Calculated properties

amorphous silicon aluminum zirconium oxynitride (Al/(Si+Al+Zr) = 0.39, Zr/(Si+Al+Zr) = 0.1, N/(N+O) = 0.39) by r²SCAN+rVV10 (remark: a learned potential made the glass) => ion-clamped dielectric constant 3.43, total static dielectric constant 8.96
amorphous Bi0.61Al0.32Ge0.07O1.53 by r²SCAN+rVV10 (remark: a learned potential made the glass) => ion-clamped dielectric constant 4.36, total static dielectric constant 20.6
amorphous hafnium aluminum oxynitride (Al/(Hf+Al) = 0.49, N/(N+O) = 0.12) by r²SCAN+rVV10 (remark: a learned potential made the glass) => ion-clamped dielectric constant 4.09, total static dielectric constant 17.9
amorphous Si oxynitride with 38% N by r²SCAN+rVV10 (remark: a learned potential made the glass; the cells have voids) => ion-clamped dielectric constant 2.95, total static dielectric constant 5.88
amorphous Si0.8Ti0.2O2 by r²SCAN+rVV10 (remark: a learned potential made the glass; the cells have voids) => ion-clamped dielectric constant 2.51, total static dielectric constant 5.11
amorphous Ge0.28As0.28Te0.23Se0.21 by r²SCAN+rVV10 (remark: a learned potential made the glass) => ion-clamped dielectric constant 13.4, total static dielectric constant 19.4
amorphous Hf0.77La0.18Ba0.05O1.86 by r²SCAN+rVV10 (remark: a learned potential made the glass) => ion-clamped dielectric constant 4.18, total static dielectric constant 20.0
amorphous Hf51Al34Si15 oxide by r²SCAN+rVV10 (remark: a learned potential made the glass) => ion-clamped dielectric constant 3.57, total static dielectric constant 13.0
amorphous Si0.41B0.29Ca0.16Y0.14O1.63 by r²SCAN+rVV10 (remark: a learned potential made the glass) => ion-clamped dielectric constant 2.56, total static dielectric constant 7.24
amorphous silicon aluminum oxynitride (Al/(Si+Al) = 0.24, N/(N+O) = 0.57) by r²SCAN+rVV10 (remark: a learned potential made the glass) => ion-clamped dielectric constant 3.36, total static dielectric constant 7.35
amorphous Te-Si (30 at.% Si, balance Te) by r²SCAN+rVV10 (remark: a learned potential made the glass) => ion-clamped dielectric constant 8.62, total static dielectric constant 11.5
amorphous Si62B28Ca10 oxynitride with 58% N by r²SCAN+rVV10 (remark: a learned potential made the glass) => ion-clamped dielectric constant 3.16, total static dielectric constant 7.13